Calculations on C14H4S12 (P21) (-1.6% uniaxial strain along [100]) with HSE06+D3 yield a longest distance from S to its first shell of neighbours of 1.753 Å.